| Compound | System | Theory | Remark | Result |
|---|---|---|---|---|
| layered hexagonal (held flat) Al0.75Sc0.25N with Y on 16.7% of the cation sites | clamped to the wurtzite phase's (0001) plane at -2% biaxial strain, one quasi-random Al28Sc12Y8N48 cell | r2SCAN+rVV10 | not checked against measurements | lattice parameter a 3.284 Å; unit-cell parameter c 4.714 Å |
| zinc blende Al0.75Sc0.25N with Ti on 18.8% of the cation sites and compensating vacancies on 6.25% of the cation sites | stress-free, one quasi-random Al24Sc12Ti9N48 cell | PBEsol | not checked against measurements | lattice parameter a 4.533 Å |
| ZrO2 (polar orthorhombic Pca2₁) doped with Ba on 3.12% of the cation sublattice and charge-balanced by vacancies on 1.56% of O sites | unstressed, disorder represented by a single Zr31BaO63 quasirandom cell | r²SCAN | not checked against measurements | lattice parameter a 5.308 Å; lattice constant b 5.074 Å; unit-cell parameter c 5.126 Å |
| rock salt AlN with Mg on 4.17% of the cation sites and V on 2.08% of the cation sites | stress-free, one quasi-random Al45Mg2VN48 cell | r²SCAN | not checked against measurements | lattice parameter a 4.053 Å |
| Ga-substituted wurtzite Al0.67Sc0.33N (16.7% cation-site substitution) | unstressed, disorder represented by a single Al24Sc16Ga8N48 quasirandom cell | HSE06 | not checked against measurements | lattice parameter a 3.271 Å; unit-cell parameter c 5.053 Å |
| AlN:In (33.3 cat%), layered hexagonal structure with the layers fixed flat | epitaxially strained to the (0001) plane of the wurtzite phase at -3% biaxial strain, single Al32In16N48 SQS | LDA | not checked against measurements | lattice parameter a 3.123 Å; unit-cell parameter c 5.710 Å |
| Hf0.5Zr0.5O2 (polar orthorhombic Pca2₁) doped with Be on 3.12% of the cation sublattice and charge-balanced by vacancies on 1.56% of O sites | (111) growth plane, -2% biaxial strain, disorder represented by a single quasi-random Zr16Hf15BeO63 supercell | r²SCAN | not checked against measurements | lattice parameter a 5.224 Å; lattice constant b 5.013 Å; unit-cell parameter c 5.055 Å |
| calcium- and tin-codoped wurtzite GaN, with 8.33% and 8.33% of cation sites occupied, respectively | unstressed, disorder represented by a single Ga40Ca4Sn4N48 quasirandom cell | r2SCAN+rVV10 | not checked against measurements | lattice parameter a 3.252 Å; unit-cell parameter c 5.258 Å |